First-principles data

Q: What does rev-vdW-DF2 give for rhombohedral WZrCB (#160)?
A: The volume is 11.9 Å³ per atom.